Crystal & Space group & System & Theory & Volume [Å³/atom] \\
\hline
LiHgBr$_3$ & C2/m, no. 12 & (001) in-plane biaxial strain of -0.5% & CHGNet 0.3.0+D3(BJ) (machine-learned potential) & 28 \\